Computed values

compound, system, method, remark, result
β-Si₃N₄(0001) surface with 6.0 F and 6.0 NH per nm², "C atom (bonded to 2 H, C and Al; one of 3 alike) of intact adsorbed AlEt3, adsorbate coverage of 0.67 per nm²", HSE06 ΔSCF on r2SCAN+rVV10 geometries, "not checked against measurements; at best metastable, as a reacted form is lower", "core-level shift (CLS) of C 1s relative to carbon bonded to 2 H, one C and one Al in the free AlEt3 molecule -1.16 eV"
bare Ru(0001), "C atom (bonded to H, 2 C and Ru; one of 5 alike) of intact adsorbed RuCp2, coverage 0.99 per nm²", r2SCAN ΔSCF on r2SCAN+rVV10 geometries, "not checked against measurements; partly dissociated, with a bond stretched by over 18%; a charge-transfer final state, so the main line may lie higher", "EB(C 1s) + Φ(adsorbate-free surface) − EB(C 1s, C bonded to H, 2 C and Ru in RuCp2 gas) -0.21 eV; final-state (screening) part of the C 1s shift (relative to C bonded to H, 2 C and Ru in gaseous RuCp2, after adding the adsorbate-free surface's work function) -2.32 eV"
Si₀.₅Ge₀.₅(100)-2×1 with 1 ML of Cl (one on every dimer atom), "C atom (in CH3; bonded to 3 H, and to Ge of the surface) of reacted AlMe2(OiPr) (split into C4H10AlClO (with Cl from the slab, with no bond to the surface) and CH3 (on Ge)), adsorbate coverage of 0.82 per nm²", HSE06 ΔSCF on r2SCAN+rVV10 geometries, not checked against measurements; one random arrangement of the alloy; other products may be lower, ΔBE(C 1s) vs. C bonded to 3 H and Al in AlMe2(OiPr)(g) -0.05 eV
bare Ni(111), "C atom (in C2H5S; bonded to 3 H and C) of reacted EtSH (split into C2H5S (on Ni) and H (on Ni)), coverage 1.20 per nm²", PBEsol ΔSCF on r2SCAN+rVV10 geometries, not checked against measurements; other products may be lower; the hole is probably overscreened in this small cell, "core-level C 1s binding-energy shift (relative to C bonded to 3 H and C in gaseous EtSH, after adding the adsorbate-free surface's work function) -0.84 eV"
AlN(101̄0) with one OH on each surface Al atom and one H on each surface N atom, "C atom (in C6H18N3Ti; bonded to 3 H and N; one of 6 alike) of the adsorbed product of the step O-H* + Ti(NMe2)4 → O-Ti(NMe2)3* + HNMe2, adsorbate coverage of 1.08 per nm²", r2SCAN ΔSCF on r2SCAN+rVV10 geometries, "not checked against measurements; the surface is metastable, as it has a lower form; the product may have lower forms", "ΔBE(C 1s) referenced to C with 3 H neighbors and one N neighbor in gaseous Ti(NMe2)4, 8-atom average -0.17 eV; initial-state part of the C 1s shift (relative to C bonded to 3 H and N in gaseous Ti(NMe2)4, a mean over 8 such atoms) 0.58 eV; final-state (screening) part of the C 1s shift (relative to C bonded to 3 H and N in gaseous Ti(NMe2)4, a mean over 8 such atoms) -0.75 eV"
TiN(100) (clean surface), "C atom (bonded to 3 H and C) of intact adsorbed HNEtMe, adsorbate coverage of 0.86 per nm²", RPBE ΔSCF on r2SCAN+rVV10 geometries, not checked against measurements; the hole is probably overscreened in this small cell, "core-level C 1s binding-energy shift (relative to C bonded to 3 H and C in gaseous HNEtMe, after adding the adsorbate-free surface's work function) -1.64 eV"
hydroxylated alpha-phase Al₂O₃ (0001) with 15.3 × 10¹⁴ bridging OH groups per cm², "C atom (in C4H13AlN; bonded to 2 H, N and C) of the adsorbed product of the step O-H* + AlH3(NEtMe2) → O-AlH2(NEtMe2)* + H2, adsorbate coverage of 0.73 per nm²", r2SCAN ΔSCF on r2SCAN+rVV10 geometries, not checked against measurements; the product may have lower forms, "core-level C 1s binding-energy shift (relative to C bonded to 2 H, N and C in gaseous AlH3(NEtMe2)) -1.84 eV; initial-state part of the C 1s shift (relative to C bonded to 2 H, N and C in gaseous AlH3(NEtMe2)) -0.96 eV; final-state (screening) part of the C 1s shift (relative to C bonded to 2 H, N and C in gaseous AlH3(NEtMe2)) -0.88 eV"
pristine platinum (111) substrate, "C atom (in C2H5; bonded to 2 H and C, and to Pt of the surface) of the adsorbed product of the step ZnEt2 → ZnEt* + Et*, adsorbate coverage of 0.94 per nm²", RPBE ΔSCF on r2SCAN+rVV10 geometries, not checked against measurements; the program warned about the relaxation's electronic state; the product may have lower forms, "ΔBE (C 1s, adsorbate-free surface WF added) vs. C bonded to 3 H and C in DEZn gas -1.60 eV"